Compound  Symmetry  Case  Functional  Remark  Result
gallium nitride (GaN)  -  Fe-Sn pair (Fe$_\text{Ga}$–Sn$_\text{Ga}$), charge +1, spin 5/2, about Cs symmetry, nucleus: N with 2 Ga at 1.96 Å, 1 Fe at 1.99 Å and 1 Sn at 2.04 Å, 1.99 Å from the atom with the most spin  HSE  -  site-projected net spin of p character (PAW sphere) 0.084 electrons
reaction Hf(CH3)(NH2)Cp2* → Hf(NH2)Cp2* + CH3* on Hf/N-terminated HfN(100)  -  -  optB88-vdW//rev-vdW-DF2  the same calculation in rev-vdW-DF2 missed its lab check  E$_{TS}$ − E$_{IS}$, with the adsorbed reactant as initial state 0.59 eV
diffusion of O along the Ir(111)–α-Al$_{2}$O$_{3}$(0001) coincidence boundary, Al$_{2}$O$_{3}$ being Al-terminated  -  commensurate 3:1 interface supercell, rotated 30°, Al$_{2}$O$_{3}$ strained -1.1%/-1.1%  GGA-PBEsol  the same calculation in r2SCAN missed its lab check; an idealized interface; the cell's two interfaces act on each other across the thin layer  O_i migration barrier, [$\bar{1}$01] direction 1.12 eV; O_i migration barrier, [1$\bar{2}$1] direction 1.12 eV
beta-Ga2O3  C2/m  Ca on Ga's site, on the Ga site with 6 O neighbours at a mean 2.00 Å, net spin 1 μB at charge 0 and 0 μB at charge -1  DD-r2SCAN + one-dimensional multiphonon theory with HSE06 coupling  the carrier changes its orbital on the way; the host also self-traps holes; from an extrapolated curve; near or past the s-wave limit, so it only shows fast capture; such values missed their lab check badly, and real capture can be far faster  direct nonradiative multiphonon hole capture cross section at T = 300 K, initial charge state -1 9.1e-13 cm²
diamond(100)-(2×1), with one H on each dimer atom  -  etch step (*C)2(*CH)CH + H2O(g) → (*C)2CH(OH) + *CH2 (H2O breaking the C-C dimer bond), 1.01 nm² cell  HSE06-D3(BJ)//r2SCAN+rVV10  its k-points omit Γ, so the gap may be too wide; the saddle may be that of another motion  calculated band gap of the thin slab at the transition state, including surface states 2.35 eV
Si  -  Zn-F pair (Zn$_\text{Si}$–F$_\text{i}$), ground-state structure at each charge state q  r²SCAN  the spin is unsure  charge-state +1 relaxation volume, Fermi level pinned to the valence band edge 15.6 Å³; trace of the relaxation volume tensor for q = +1, E$_{F}$ at the CBM 12.8 Å³; gradient of formation energy against tensile biaxial strain, (001) plane, charge +1, p-type limit (E$_{F}$ at VBM) -119 meV/%; strain derivative of the defect formation energy for uniaxial stress along [110] (tensile strain positive), charge state +1, E$_{F}$ at the VBM, minimum over defect orientations -103 meV/%; formation energy change per unit tensile strain under [110] uniaxial stress, highest value over orientations, q = +1, E$_{F}$ at the valence band maximum -9 meV/%
aqueous-phase oxidation of the silicon–germanium bond in SiH(GeH$_{3}$)$_{2}$-GeH$_{3}$ (a model cluster for SiGe) using H$_{2}$O$_{2}$ as the oxidant along with NH$_{3}$  -  3 additional explicit water molecules, 1 M preassociated etchant, stepwise oxidation  r2SCAN-D4/SMD//B3LYP-D4  this method missed its lab check; the change with temperature is unreliable; ωB97M-V's barriers for Ge and SiGe are far above those from measured etch rates  log10 of the pseudo-first-order Eyring rate constant per bond in s⁻¹ at 80 °C and 1 mol/L preassociated etchant 2.5
gaseous Rh(hfac)(CO)2  -  name: dicarbonyl(hexafluoroacetylacetonato)rhodium  binary-encounter-Bethe (BEB) theory on Hartree-Fock orbitals with an ωB97M-V threshold  not checked against measurements  total EI cross section (10 eV) 0.0983 Å²
hydroxylated α-Al2O3(0001), with 15.3 bridging OH per nm²  -  surface O atom (bonded to H and 2 Al, and to V of the adsorbate; donating 2 H bonds to O; level with the adsorbate-free surface's top heavy atom; one of 2 alike) beside the adsorbed product of the step O-H* + VOCl3 → O-VOCl2* + HCl, coverage 0.73 per nm²  r2SCAN+rVV10  the product may have lower forms  length of the O–H bond 0.98 Å; min. O-Al bond distance 1.85 Å; O-Al bond length (max) 1.95 Å; substrate–adsorbate bond distance d(O–V) 2.31 Å; H-to-acceptor separation in the shortest hydrogen bond donated to oxygen 2.05 Å
amorphous In-Zn oxide (In:Zn = 1:3)  -  Zn atom (neighbours O at 1.89, 1.93, 1.96 and 2.06 Å; nearest metal Zn at 2.68 Å; 2.51 Å from the defect) at interstitial H (charge +1; as a hydroxyl; nearest metals Zn at 2.3 Å, Zn at 2.5 Å, Zn at 2.5 Å, Zn at 2.5 Å and In at 2.6 Å)  LAK ΔSCF on r2SCAN geometries  not checked against measurements; a learned potential made the glass; without the cell's charged background, about 0.2 eV higher per unit of positive charge  Zn 2p XPS binding energy shift vs. the mean over Zn atoms in the defect-free film 0.28 eV
intermetallic Ni$_{2}$Al$_{3}$  P$\bar{3}$m1, trigonal  vacancy-assisted Fe migration, Al-site substitutional–vacancy pair, vacancy also on the Al site  optB86b-vdW on r2SCAN geometries  not checked against measurements  E$_{b}$(solute–vacancy), with E$_{b}$ > 0 for attraction 0.05 eV
a-In-Ga-O (cation ratio In:Ga = 1:1)  -  H atom (neighbours Ga at 1.55 Å (which has 3 O), In at 2.29 Å (5 O); nearest O at 2.60 and 2.63 Å) at interstitial H (charge -1; as H on metal; nearest metals Ga at 1.5 Å, In at 2.3 Å, Ga at 3.2 Å, In at 3.3 Å and Ga at 3.3 Å)  r²SCAN  such values missed their lab check, which had only other elements; a learned potential made the glass; usually not the lowest form at this charge  ²H C_Q 0.079 MHz; quadrupolar asymmetry parameter η$_{Q}$ 0.10
Ga-O bond breaking by H$_{3}$PO$_{4}$(aq) in Ga$_{2}$O$_{3}$ modeled as a GaF$_{2}$(H$_{2}$O)-OGa(OH)$_{2}$(H$_{2}$O) cluster  -  explicit solvation by 3 further H2O, 1 mol dm⁻³ etchant, mechanism in which the metal first coordinates the new ligand  r2SCAN-D4/SMD//B3LYP-D4  this method missed its lab check; the change with temperature is unreliable; the metal has fewer neighbors than in many solids, so may react far more easily than its film; the metal may hold too few waters; ωB97M-V's barriers on metals are below measured ones; forms with a further bridge, which can be much lower, were left out  log10 of the Eyring rate constant per bond (s⁻¹) at 80 °C and 1 M etchant 8.1; log10 of the Eyring rate constant per bond (s⁻¹) at 160 °C and 1 M etchant 9.0
monoclinic ZrO$_{2}$  -  Mg-Ti pair (Mg$_\text{Zr}$–Ti$_\text{Zr}$), ground-state structure at each charge state q  DD-r2SCAN  the pair may not be bound; the supercell may bias an open shell's anisotropy; not checked against measurements  gradient of formation energy against tensile biaxial strain, (001) plane, charge -3, p-type limit (E$_{F}$ at VBM) -53 meV/%; strain sensitivity of the charged-state formation energy at the VBM, q = -3, uniaxial tensile stress along [100], signed per unit tensile strain -127 meV/%
added boron atom in amorphous WN  -  in one cell, at the highest saddle of the easiest endless path, with nearby atoms N 1.43, W 2.11, W 2.43, W 2.55, W 2.59, W 2.69 Å away  r²SCAN  a learned potential made the glass  lowest (imaginary) vibrational frequency of B in the frozen host, of three modes 238 cm^-1; vibrational wavenumber of B in the frozen host (intermediate of three modes) 434 cm^-1; frequency of the highest of three localized B vibrations with the host held fixed 873 cm^-1
wurtzite BeO  -  Li interstitial (Li$_\text{i}$), defect charge of +1  HSE06 (partly with r2SCAN force constants) + T-matrix  not checked against measurements; the defect's scattering is probably a little low; a charged defect's resonance can depend on the cell's size  minimum resonant phonon-scattering frequency, sharp or broad, from the phase shifts δ(ω) 14 THz